Crystal & Space group & System & Theory & Remark & Result \\
\hline
wurtzite GaN & P6$_{3}$mc & Ge-for-Ga substitution neighboring a Ca-for-Ga substitution, charge +1, spin 1/2, about C1 symmetry, nucleus: Ga with 4 N at 1.92 to 1.98 Å, 1.98 Å from the atom with the most spin & HSE06 & - & quadrupole coupling eQVzz/h of ⁶⁹Ga 26.5 MHz; field-gradient asymmetry η 0.27; net spin on the atom (in its Voronoi cell) -0.006 electrons; net s spin on the atom (in its PAW sphere) -0.005 electrons; net p spin on the atom (in its PAW sphere) -0.011 electrons; net d spin on the atom (in its PAW sphere) 0.009 electrons \\
beta-Ga$_{2}$O$_{3}$ & C2/m & Se-for-O substitution, charge +1, spin 1/2, on the O site with 3 Ga at a mean 1.91 Å, about C1 symmetry, nucleus: Ga with 5 O at 1.91 to 2.07 Å and 1 Se at 2.51 Å, 2.51 Å from the atom with the most spin & PBEsol on HSE06 geometries & this charge is never the stable one & quadrupole coupling eQVzz/h of ⁶⁹Ga -5.97 MHz; net spin on the atom (in its Voronoi cell) 0.037 electrons \\